Computed values

Q: What does HSE give for Mo substituting for Al in sapphire (Al2O3) (net spin moment: 1 μB for charge +2, 2 μB for charge +1)?
A: The (2+/+) double donor level above the valence band is 2.26 eV and the (2+/+) double donor level below the conduction band is 5.86 eV.

Q: What does HISS give for an In-vacancy defect near the Al2O3–In0.5Ga0.5As(001) (cation-terminated) interface (9.3 Å into the In0.5Ga0.5As from interface 2, the lower cation-terminated (001) face of In0.5Ga0.5As against Al2O3, at a site bonded to 4 As) (remark: one site in one model; a metastable level in HSE06; the defect moves or rebonds away from this site; the same calculation in HSE06 missed its lab check)?
A: The energy of the +3/+2 transition level relative to the valence-band edge of In0.5Ga0.5As is 0.54 eV, the energy of the +2/+1 transition level relative to the valence-band edge of In0.5Ga0.5As is 0.06 eV and the energy of the +1/-1 transition level relative to the valence-band edge of In0.5Ga0.5As is 0.56 eV.

Q: What does r²SCAN+rVV10//rev-vdW-DF2 give for the elementary reaction MoOCl4(ads) + SiI3(ads) → MoOCl3(ads) + SiClI3(ads) on Si-terminated hex-MoSi2(10-11) (remark: the same calculation in rev-vdW-DF2 missed its lab check; the surface itself rearranges; an adsorbate has partly split; the path may rise further; only an estimate, as no saddle converged; further bonds break past the saddle)?
A: The activation energy relative to the separately adsorbed reactants is 2.16 eV.

Q: What does dielectric-dependent range-separated hybrid r²SCAN give for Al on Mo's site beside a vacancy of S in free-standing monolayer 2H-MoS2 (remark: a charge is only barely stable)?
A: The upper limit of the stable charge-state range is 1 e and the most negative thermodynamically stable charge is -2 e.

Task: estimate the GGA-PBEsol result for the band of the antisymmetric Si-C stretch of CH3 bonded to Si (mixed with the skeletal bend at Si bonded to two C and two O; rock of CH3 bonded to Si; one mode per cell) at the reacting site after the step O-H* + SiMe3(OMe) → O-SiMe2(OMe)* + CH4 on a-SiO2 terminated by OH at an areal density of 4.1 nm⁻² (cell area 1.5 nm²) (remark: not checked against measurements; one small patch, and a learned potential made the glass; the product may have lower forms).
Answer: infrared intensity I⊥ (per cell, field perpendicular to the surface plane) 0.1 km/mol

Task: estimate the RPBE result for a complex of a substitutional As impurity and a substitutional Si impurity in alpha-Ge (exp. lattice, q = +1, C3v).
Answer: Si–Ge separation averaged over 3 neighbours of the defect's silicon atom (64-site supercell, single-k-point sampling) 2.407 angstrom

Task: estimate the optB86b-vdW on r²SCAN geometries result for Cd diffusing by the vacancy mechanism in cubic TiN (space group Fm-3m) (N-site substitutional–vacancy pair, vacancy also on the N site) (remark: not checked against measurements).
Answer: vacancy–solute binding energy, positive for attraction 0.03 eV

Task: estimate the DD-PBE0 on HSE06 geometries result for a complex of La substituting for Zr and a H interstitial in tetragonal ZrSiO4 (space group I4_1/amd) (charge -1, spin 1/2, about C1 symmetry, nucleus: Si with 4 O at 1.59 to 1.68 Å, 3.94 Å from the atom with the most spin) (remark: this charge is never the stable one).
Answer: net spin within the atom's Voronoi cell 0.001 electrons

Q: What does HSE06-D3(BJ)//r²SCAN+rVV10 give for the reaction O-AlEt2* + H2O → O-AlEt(OH)* + C2H6 (co-reactant's ligand exchange; following O-H* + AlEt3 → O-AlEt2* + C2H6; the grafted Al is bonded to two O of the surface) on hydroxylated monoclinic HfO2(001), with 7.6 bridging OH per nm² (1.06 nm² cell)?
A: The slab LUMO energy relative to vacuum after the reaction step (any gaseous product removed) is -1.88 eV.

Task: estimate the r²SCAN+rVV10 result for the reaction CH3* + H* → CH2* + H2(g) (elimination from an adsorbed fragment; the group's H leaves with the other site's H) at two bonded surface atoms (Si-CH3 and C-H) on 4H-SiC(11-20) passivated with hydrogen except at the sites involved (1.07 nm² supercell) (remark: not checked against measurements).
Answer: activation energy 4.44 eV

Task: estimate the r²SCAN result for an In atom (bonded to 6 O; 3.90 Å from the defect) at an O vacancy holding one H (charge -1; as H on metal; the missing O was bonded to 2 In and 2 Zn; nearest metals Zn at 2.1 Å, Zn at 2.2 Å, In at 2.5 Å, In at 2.5 Å and In at 3.2 Å) in amorphous ternary oxide containing indium and zinc in a mole ratio of 2 to 1 (remark: not checked against measurements; a learned potential made the glass; the structure isn't a minimum in HSE06; it may ionize in a larger cell; metals trap two of the electrons, and in HSE06 such forms are almost never as stable as charge +1; includes a lasting rearrangement of the glass; without the cell's charged background, about 0.2 eV higher per unit of positive charge; with the core hole its sign may differ).
Answer: In 1s XPS binding energy shift (initial-state approximation) referenced to the mean of all In sites in the defect-free film -0.26 eV and initial-state chemical shift of the In 1s XPS binding energy from the same atom's defect-free value 0.12 eV

Task: estimate the PBEsol ΔSCF on r²SCAN+rVV10 geometries result for an N atom (bonded to H and 2 C, and to Ta of the surface) of intact adsorbed pyrrole on bare cubic TaN(100), distorted (coverage 0.65 per nm²) (remark: its lab check passed, but had no case like this; the thin slab distorts; the surface is metastable, as it has a lower form; the slab is probably too thin, so it may be 0.4 eV off).
Answer: BE(N 1s) relative to the Fermi edge with single-line experimental calibration 400.08 eV and N 1s relative binding energy (substrate line set to zero) 1.44 eV

Q: What does r²SCAN+rVV10 on r²SCAN geometries give for one excess Mg atom in hydrogenated a-SiCN at 21 at.% H (mean over the most stable site of each cell) (remark: not checked against measurements; the glass is a bond-switching model; the guest binds to a flaw of the glass in some cells; a charge between them is left out, as it didn't stay on the guest)?
A: The (2+/0) transition level above the valence band is 1.06 eV.

Task: estimate the ωB97X-D3(BJ) result for the transition state of the gas-phase ligand exchange TaH3Cp2 + AlCl3 → TaH2Cp2Cl + AlHCl2 (singlet PES).
Answer: forming Al–H bond length 1.60 angstrom and MBO(Al···H) for the bond being formed 0.61

Q: What does rev-vdW-DF2 give for SiH3 adsorbed on the Mo(321) surface precovered with 3.6 × 10^14 N(CH3)2/cm² (surface cell area 1.11 nm²) (remark: an adsorbed state may be short-lived)?
A: The shortest interfacial Si–Mo bond, adsorbate Si to surface Mo is 2.52 angstrom, the shortest interfacial H–Mo bond, adsorbate H to surface Mo is 1.85 angstrom and the max. Si-H bond length (adsorbate) is 1.77 angstrom.

Task: estimate the r²SCAN with HSE06 band edges result for Se on O's site in HfSiO4 (space group I41/amd) (with the pure elements as reservoirs) (remark: not checked against measurements).
Answer: defect formation enthalpy with the Fermi energy at midgap 7.46 eV and thermodynamically stable charge state at EF = E_VBM + Eg/2 0.00 e

Q: What does HSE give for Tc substituting for Al in wurtzite AlN (total spin moment of 0 μB in the 0 charge state and 1 μB in the -1 charge state, with a metastable structure in the -1 charge state) (remark: such barriers missed their lab check, and real ones can be far lower)?
A: The Marcus barrier for conduction-band electron capture by the 0 charge state is 0.09 eV.

Task: estimate the ωB97M-V//ωB97X-D3(BJ) result for the gas-phase ion-pair formation e⁻ + Ni(OH)(iPr-amd) → Ni(OH)⁻ + iPr-amd⁺ (rearranged) + e⁻ (iPr-amd: N,N'-diisopropylacetamidinato) (remark: not checked against measurements; a ground state's spin is unsure).
Answer: thermochemical onset at 0 K 8.26 eV

Task: estimate the r²SCAN+rVV10 result for vanadium substituting for Sb in stibnite Sb2S3 (at the 4c position, 5 × S at ⟨d⟩ = 2.70 Å).
Answer: shortest V–S separation, defect charge +2 2.10 angstrom, distance of the V atom from the lattice site, charge +2 0.72 angstrom, shortest V–S separation, defect charge +1 2.12 angstrom, distance of the V atom from the lattice site, charge +1 0.73 angstrom, shortest V–S separation, defect charge 0 2.34 angstrom and distance of the V atom from the lattice site, charge 0 0.35 angstrom

Q: What does ωB97M-V/SMD//B3LYP-D4 give for the Si-Si bond oxidation of Si(OH)3-Si(SiH3)(GeH3)2 (SiGe cluster model) by HO2⁻ in aqueous solution (multistep oxidation in 1 M etchant with 3 extra explicit solvent waters) (remark: this method missed its lab check)?
A: The Gibbs energy of activation at 25 °C taken as the largest increase from the reactants or any preceding minimum is 35.0 kJ/mol, the decadic logarithm of the Eyring–Polanyi rate per bond in s⁻¹ at 25 °C with etchant at 1 mol dm⁻³ is 6.7 and the log10 of the bimolecular Eyring rate constant per bond (L mol⁻¹ s⁻¹, 25 °C, dilute limit) is 9.9.

Q: What does r²SCAN+rVV10 give for a supported Sb_6 cluster on W(110) with a half-monolayer (2×1) adlayer of O in 3-fold hollows (minimum-energy configuration found, non-reacted with the surface) (remark: this method missed its lab check; the flat form isn't level)?
A: The energy per atom to break the cluster up completely into isolated adatoms on the surface is -0.27 eV, the single-atom removal energy, referenced to an isolated adatom on the surface is -0.11 eV, the average binding energy per atom of the supported cluster, free-atom reference (positive = bound) is 3.16 eV and the fragmentation energy, N → 3 + 3 atoms, both fragments adsorbed is -1.29 eV.

Task: estimate the RPBE//rev-vdW-DF2 result for the reaction Al(C2H5)Cl2* → AlCl2* + C2H5* on Al-terminated D0₂₃-ZrAl3(110) (remark: this method puts whole depositions too far uphill).
Answer: ΔrE for separately adsorbed species 0.18 eV

Task: estimate the RPBE on rescaled r²SCAN geometries result for the H_i-O_Ni defect pair (O off-center) in cubic AlNi (space group Pm-3m) (CsCl-structured host, 108-site supercell, separation 2.43 Å, disjoint first-neighbour shells, local environment of H: 1 Ni and of O: 4 Al, 1 Ni) (remark: not checked against measurements; the lone H has another site of nearly the same energy; may include binding to the vacancy beside O).
Answer: Eb (positive if bound) 0.355 eV

Q: What does r²SCAN with HSE06 band edges give for As on La's site in cubic La2O3 (space group Ia-3) (on the 8a site with 6 O neighbours at a mean 2.45 Å, in the growth that favours it most, with chemical potentials relative to the elements of -0.09 eV for As and -5.16 eV for La) (remark: not checked against measurements)?
A: The E_f(q = +2, EF = E_VBM) is -2.23 eV, the E_f(q = +1, EF = E_VBM) is 0.35 eV, the E_f(q = 0, EF = E_VBM) is 1.62 eV and the defect formation enthalpy with the Fermi energy at midgap is 1.62 eV.